According to r²SCAN, RhCo7 [P-6m2] (+2.4% biaxial strain in the (11-20) plane) has a cell length a of 5.107 Å, a cell length c of 4.157 Å, a theoretical density of 9.329 g cm⁻³, an average distance from each atom to its closest neighbor of 2.456 Å, a shortest Rh–neighbor distance in the first coordination shell of 2.469 Å and a maximum distance from Rh to its first-shell neighbors of 2.569 Å. At the r²SCAN level, tetragonal Co4PtAl5 [P4/mmm, No. 123] (+0.8% biaxial strain in the (001) plane) shows a cell length a of 2.827 Å, a cell length c of 14.97 Å, a theoretical density of 7.852 g cm⁻³, an average distance from each atom to its closest neighbor of 2.477 Å, a shortest Pt–neighbor distance in the first coordination shell of 2.677 Å and a maximum distance from Pt to its first-shell neighbors of 2.827 Å.